Calculated properties

With r2SCAN, we obtain for SrRuNiO6(11-20) surface (P312) (7.5 Å film) (remark: doubtful) a highest spin magnetic moment among all atomic sites of 1.889 Bohr magnetons.
Calculations on Hf incorporated on the Ti sublattice (site 1 of 3) in Ti3Ta4VC4 (P3m1) (1 in 12) with r2SCAN+SOC (remark: doubtful: it includes the strain energy of another functional's geometry) yield an energy of substitution of 0.13 eV.
Calculations on a slab model of the (101) surface of La3Ti2N6 (about 8 Å thick (on the ordered crystal's own axes), with V for the outermost Ti) with HSE06 yield a theoretical VBM–CBM gap of 1.54 eV.
With HSE06, we obtain for RuTlF6(11-20) surface (R-3m) (3.8 Å film) an E_vac − E_VBM of 9.13 eV.
Calculations on LaCuS2 (Pnma) with LDA yield a theoretical minimum direct band gap of 1.756 eV.
With PBEsol, we obtain for Fe3CoNi3 (R3m) a net magnetic moment μ of 1.57 μ_B/atom.
Calculations on Cu4Hf2Se5S (Pm) with PBEsol (remark: doubtful: the gap is so narrow that the bands may be inverted) yield a m_e* of 0.71 m_e.
With r2SCAN, we obtain for neutral interstitial Ar in Sc8SnSb5 (I-4) (28-atom cell) a largest displacement of a host atom of 0.269 Å.
With r2SCAN, we obtain for Sc substituting for Y in BaY2S3 (P-3m1) (1 in 8) an energy of substitution of 0.61 eV.
Calculations on Ba4SiCl4 (C2/m) with mBEEF yield a theoretical largest energy gap near the Fermi level of 0.726 eV and a theoretical HOMO-LUMO gap of 0.726 eV.
With HISS, we obtain for Mn3Cu4Ge2(10-10) surface (P-62m) (6.0 Å film) (remark: doubtful: it includes the strain energy of another functional's geometry) a surface energy of 0.98 J/m^2.
Calculations on W incorporated on the Hf sublattice in HfFe4Al (F-43m) (1 in 4) with r2SCAN yield an energy of substitution of 1.25 eV.
With PBEsol+SOC, we obtain for BaSrPtGe (R3m) an average DOS within approximately ±0.4 eV of the Fermi level of 0.773 states/eV per atom.
Calculations on NiAu4(1 0 0) surface (I4/m) (9.5 Å film) with r2SCAN yield a vacuum work function of 5.09 eV.
With r2SCAN, we obtain for In incorporated on the Pb sublattice in Cs2PbTe2 (C2/c) (1 in 6) a unit cell dimension a of 11.39 Å, a b-axis lattice constant of 15.76 Å, a lattice parameter c of 7.860 Å, a ⟨d_NN⟩ (dopant site, 4-fold coordination) of 3.049 Å and a change in average atomic volume of -0.785 %.
With HSEsol, we obtain for TiNb2(1 0 1) surface (I4/mmm) (12.4 Å film) a theoretical VBM–CBM gap of 0.00 eV.
With PBEsol, we obtain for Y6CoBi2 (P-62m) an average DOS within approximately ±0.4 eV of the Fermi level of 1.172 states/eV per atom.
Calculations on neutral Te on the Ga site in In2GaAlTe4 (I-42m) (32-atom cell, from the pure elements) with r2SCAN yield an energy of formation of 2.68 eV.
Calculations on FeAl6Si2(10-10) surface (P-62m) (11.5 Å film) with HSE06 (remark: doubtful: it includes the strain energy of another functional's geometry) yield a surface energy of 0.84 J/m^2.
With PBEsol+DMFT, we obtain for Al substituting for Zn in ZnNi2Se4 (I41/amd) (1 in 4) a largest local d moment surviving at long times in the paramagnet of 0.301 Bohr magnetons and a largest instantaneous d-electron local moment of 1.127 Bohr magnetons.
With r2SCAN+rVV10, we obtain for N incorporated on the O sublattice (next to 2 In and 1 Ir) in IrInO4 (P21/c) (1 in 16) an average DOS within approximately ±0.4 eV of the Fermi level of 0.488 states/eV per atom.
With HSE06+BSE, we obtain for ordered Mg0.5Cd0.5S(0 1 0) surface (Pmc21) (7.0 Å film) an E_B of the lowest-lying direct exciton of 0.919 eV and an optical gap (lowest bright exciton) of 2.539 eV.
Calculations on H substituting for O in double perovskite Sr2AlTaO6 (Fm-3m) (1 in 24) with HSE06 (remark: doubtful: it includes the strain energy of another functional's geometry) yield an energy of substitution of 6.09 eV.
With r2SCAN, we obtain for neutral interstitial H in Ca2AuO2Br (R-3m) (24-atom cell) a theoretical largest energy gap near the Fermi level of 1.058 eV and a theoretical HOMO-LUMO gap of 0.000 eV.